## lanthanum-doped wurtzite GaN (16.7% of cation sites), (0001) film at +3% biaxial strain, one quasi-random Ga40La8N48 cell, uniform polarization reversal through the layered hexagonal structure
r2SCAN+rVV10 results
remark: this method missed its lab check; real films switch at far lower fields
ideal coercive field from the steepest point of the switching energy profile, forward: 31.8 MV/cm
E_c,int from the path's maximum slope, backward direction: 31.6 MV/cm

## wurtzite Al0.75Sc0.25N with Zn on 4.17% of the cation sites and O on 4.17% of the anion sites, stress-free, one quasi-random Al34Sc12Zn2N46O2 cell, uniform polarization reversal through the layered hexagonal structure
r2SCAN meta-GGA results
remark: the same calculation in r2SCAN+rVV10 missed its lab check; real films switch at far lower fields
ideal coercive field from the steepest point of the switching energy profile, forward: 19.5 MV/cm
E_c,int from the path's maximum slope, backward direction: 18.8 MV/cm